Q: What does GGA-PBEsol give for the (100) surface of V₂Ni₃ in Cmcm (19.0 Å film)?
A: The surface energy per unit area is 3.00 J/m^2.

Task: estimate the HSE result for the (100) surface of ThIrSi₃ in I4mm (6.4 Å film) (remark: doubtful: it includes the strain energy of another functional's geometry).
Answer: surface energy per unit area 1.48 J/m^2

Task: estimate the PET-OMAD-S (machine-learned potential) result for the (010) surface of Al₆PAs₅ in Cm (6.0 Å film).
Answer: surface energy per unit area 0.83 J/m^2

Task: estimate the EAM (force field) result for the (10-10) surface of MoNi5 in P-62m (11.3 Å film).
Answer: surface energy per unit area 1.83 J/m^2

Q: What does SevenNet-0 (machine-learned potential) give for the (10-10) surface of ordered Hg₀.₅Zn₀.₅O in R-3m (3.7 Å film)?
A: The surface energy per unit area is 0.84 J/m^2.

Q: What does HSE give for the (001) surface of Sn₃Se₄ in C2/m (12.4 Å film) (remark: doubtful: it includes the strain energy of another functional's geometry)?
A: The surface energy per unit area is 0.25 J/m^2.

Q: What does r²SCAN give for the (111) surface of MgGa3 in Pm-3m (9.5 Å film) (remark: doubtful)?
A: The surface energy per unit area is 0.54 J/m^2.

Q: What does DFT-LDA give for the (010) surface of Rb2Se5 in C2/m (21.2 Å film) (remark: doubtful: it includes the strain energy of another functional's geometry)?
A: The surface energy per unit area is 0.28 J/m^2.